First-principles data

Sr4SiSe2 (Pnma); r2SCAN; density 3.87 g/cm³; energy above competing phases 125 meV/atom; cohesive energy 3.85 eV/atom; states at Fermi level 0.04 per eV per atom
Hf2SiN4 (Pnma); r2SCAN; density 9.65 g/cm³; energy above competing phases 130 meV/atom; cohesive energy 6.77 eV/atom